{"formula": "CoCrFeO₄", "sg": "Imma, No. 74", "case": "lead atom occupying an iron lattice site, 1 in 4", "xc": "DFT-r2SCAN", "remark": "not the ground state", "lattice constant a [Å]": 5.944, "lattice constant b [Å]": 5.979, "lattice constant c [Å]": 8.602, "mean distance from the doped site to its 4 nearest neighbours [Å]": 2.186, "change in volume per atom [%]": 4.419}
{"formula": "Sc₆Si₂Te₃Se", "sg": "P-1, No. 2", "case": "neutral tellurium monovacancy (site 2 of 2), 36-atom cell", "xc": "DFT-r2SCAN", "mean outward shift of the defect site's first shell of neighbours [Å]": 0.011, "largest shift of a host atom [Å]": 0.057}
{"formula": "(010)-oriented Na₃SbCo₂O₆ surface", "sg": "C2/m, No. 12", "case": "9.1 Å film", "xc": "BLYP", "net magnetic moment [μB/atom]": 0.50}
{"formula": "(110)-oriented Tl₂S₂Te surface", "sg": "Cmc2₁, No. 36", "case": "11.9 Å film", "xc": "DFT-HSE06", "ionization energy [eV]": 4.85}
{"formula": "GaAl₂N₂P", "sg": "P3m1, No. 156", "case": "magnesium atom occupying an aluminum lattice site (site 3 of 4), 1 in 16", "xc": "PET-OMAD-S (machine-learned potential)", "substitution energy [eV]": 0.31}
{"formula": "Mg2Si", "sg": "Fm-3m", "case": "(111) surface, 3.7 Å film", "xc": "DFT-r2SCAN", "surface energy [J/m2]": 0.72}
{"formula": "Y₂Sc₄InN₇", "sg": "C2/m, No. 12", "xc": "WC", "calculated widest gap near the Fermi level [eV]": 0.440, "calculated gap between filled and empty levels [eV]": 0.440}
{"formula": "Sc3Sb2Te", "case": "(010) film, about 12 Å thick ({110} on the underlying cubic axes)", "xc": "DFT-HSE06", "calculated band gap [eV]": 0.00}